With rev-vdW-DF2, we obtain for ordered PdGe₀.₅Si₀.₅ (space group Pmc2₁) (-1.5% (001) biaxial strain) an electronic DOS in a window of about ±0.2 eV centered on the Fermi energy of 0.240 states/eV per atom.
With DFT-r2SCAN, we obtain for GeSi₂C₂Sn (space group Cm) (uniaxially strained by +1.5% along [010], zero transverse strain) an electronic DOS in a window of about ±0.2 eV centered on the Fermi energy of 0.030 states/eV per atom, an E_strained − E_unstrained of 2.396 meV atom⁻¹ and an applied uniaxial stress (σ > 0 for tension) of 3.510 GPa.
With DFT-PBE, we obtain for Tl2Ga2P2SbAs (space group Pmm2) an electronic DOS in a window of about ±0.2 eV centered on the Fermi energy of 0.089 states/eV per atom.
Calculations on rock-salt lanthanum monoarsenide (space group Fm3̄m) (-1% (001) biaxial strain) with PBEsol+SOC (remark: doubtful) yield an electronic DOS in a window of about ±0.2 eV centered on the Fermi energy of 0.118 states/eV per atom.
With r2SCAN+SOC, we obtain for ordered W₀.₅Mo₀.₅N (space group Pmm2) (uniaxially strained by -1.5% along [100]) an electronic DOS in a window of about ±0.2 eV centered on the Fermi energy of 0.510 states/eV per atom and a Fermi velocity averaged over the Fermi surface of 5.414 10⁵ m/s.
Calculations on rhenium boride (Re₃B) (space group Cmcm) (-2.25% (001) biaxial strain) with DFT-r2SCAN yield an electronic DOS in a window of about ±0.2 eV centered on the Fermi energy of 0.526 states/eV per atom and a direction-averaged in-plane stress σ_ip (positive for tension) of -13.88 GPa.
Calculations on indium metal (space group Im3̄m) (I4/mmm before relaxation) with DFT-r2SCAN yield an electronic DOS in a window of about ±0.2 eV centered on the Fermi energy of 0.440 states/eV per atom, a Fermi velocity averaged over the Fermi surface of 16.10 10⁵ m/s, a stiffness matrix element C11 of 38.80 GPa, a stiffness matrix element C12 of 45.06 GPa, a stiffness matrix element C44 of 7.95 GPa and an energy relative to bcc of 0.00 meV atom⁻¹.
Calculations on Mo₂ZrCN₂ (space group I4/mmm) with RPBE yield an electronic DOS in a window of about ±0.2 eV centered on the Fermi energy of 0.548 states/eV per atom.
With DFT-PBE, we obtain for the La-Zn compound LaZn₅ (space group P6/mmm) (remark: doubtful) an electronic DOS in a window of about ±0.2 eV centered on the Fermi energy of 0.418 states/eV per atom.
With DFT-r2SCAN, we obtain for hafnium tin selenide (HfSnSe₄) (space group P4/mmm) (at p = 2 GPa) an electronic DOS in a window of about ±0.2 eV centered on the Fermi energy of 0.535 states/eV per atom.
Calculations on ordered CdSe₀.₇₅S₀.₂₅ (space group Pm3̄m) (-1% (001) biaxial strain) with DFT-PBEsol (remark: doubtful) yield an electronic DOS in a window of about ±0.2 eV centered on the Fermi energy of 0.155 states/eV per atom.
Calculations on CrPI (space group P-6m2) (on the lattice of MoPI) with rev-vdW-DF2 yield an electronic DOS in a window of about ±0.2 eV centered on the Fermi energy of 0.795 states/eV per atom, an electron spin polarization in an energy window around E_F of 16.07 % and a highest spin moment of any atom of 3.189 μ_B.
With DFT-PBEsol, we obtain for a nanosheet of Ti₂Te₂P an electronic DOS in a window of about ±0.2 eV centered on the Fermi energy of 0.496 states/eV per atom.
With DFT-PBEsol, we obtain for ScNbGa2 (space group P4/mmm) an electronic DOS in a window of about ±0.2 eV centered on the Fermi energy of 0.683 states/eV per atom and a Fermi velocity averaged over the Fermi surface of 2.915 10⁵ m/s.
With DFT-PBEsol, we obtain for a nanosheet of ferrous telluride (remark: doubtful) an electronic DOS in a window of about ±0.2 eV centered on the Fermi energy of 0.627 states/eV per atom and an electron spin polarization in an energy window around E_F of 10.34 %.
With DFT (LDA), we obtain for ordered NiSi₀.₂₅Ge₀.₇₅ (space group Pm) (uniaxially strained by +1% along [100]) an electronic DOS in a window of about ±0.2 eV centered on the Fermi energy of 0.293 states/eV per atom.
With DFT (LDA), we obtain for the In-Ga-Bi compound InGa₂Bi₃ (space group P3m1) ((101̄0) biaxial strain, ε_∥ = +2.25%, ε_⊥ = 0) an electronic DOS in a window of about ±0.2 eV centered on the Fermi energy of 0.159 states/eV per atom.
With TPSS, we obtain for the Au-Ag-In-Sn compound Au₃Ag₂In₂Sn₂ (space group Imm2) ((100) biaxial strain, ε_∥ = -2.25%, ε_⊥ = 0) an electronic DOS in a window of about ±0.2 eV centered on the Fermi energy of 0.337 states/eV per atom.
With DFT-r2SCAN, we obtain for the Mn-Ir-Al compound Mn₃Ir₂Al₃ (space group P6̄m2) an electronic DOS in a window of about ±0.2 eV centered on the Fermi energy of 0.286 states/eV per atom, an electron spin polarization in an energy window around E_F of 60.52 % and a highest spin moment of any atom of 3.886 μ_B.
With DFT-PBEsol, we obtain for the Ti-Ta-Nb-Ru compound Ti₂TaNbRu₄ (space group P4/mmm) (+2% (001) biaxial strain) an electronic DOS in a window of about ±0.2 eV centered on the Fermi energy of 0.861 states/eV per atom, an E_strained − E_unstrained of 11.53 meV atom⁻¹ and a direction-averaged in-plane stress σ_ip (positive for tension) of 6.440 GPa.
With DFT-PBEsol, we obtain for titanium tungsten oxide (TiWO₄) (space group I4̄m2) (-2.25% (001) biaxial strain) an electronic DOS in a window of about ±0.2 eV centered on the Fermi energy of 0.253 states/eV per atom, an E_strained − E_unstrained of 28.29 meV atom⁻¹ and a direction-averaged in-plane stress σ_ip (positive for tension) of -19.45 GPa.
With PW91, we obtain for WVSi2 (space group Pmm2) an electronic DOS in a window of about ±0.2 eV centered on the Fermi energy of 0.635 states/eV per atom.
With SCAN, we obtain for TiMoSe₂Te₂ (space group P6̄m2) an electronic DOS in a window of about ±0.2 eV centered on the Fermi energy of 0.460 states/eV per atom.
With DFT-PBE, we obtain for lead tin cadmium selenide (PbSnCdSe₃) (space group I4mm) (at p = 8 GPa) an electronic DOS in a window of about ±0.2 eV centered on the Fermi energy of 0.107 states/eV per atom.